Computed values

Calculations on Ni substituting for Si at the (110) twin boundary in MnP-type NiSi (one antisite atom per 0.68 nm²) with r2SCAN meta-GGA (remark: not checked against measurements) yield a segregation energy at the most stable site, relative to a substitutional site in bulk NiSi (negative = favorable segregation) of -1.03 eV.